Crystal	Symmetry	Theory	Remark	Enthalpy of mixing ΔH$_{mix}$ from the P3m1 end members SnAu$_{2}$InBi and SnAg$_{2}$InBi [meV/atom]
Sn$_{2}$AgAu$_{3}$In$_{2}$Bi$_{2}$	P3m1	r²SCAN+D3(BJ)-ATM	doubtful: the cell and its end members may not have kept one structure	4.546
Sn$_{2}$Ag$_{3}$AuIn$_{2}$Bi$_{2}$	P3m1	GGA-PBEsol	doubtful: the cell and its end members may not have kept one structure	103.1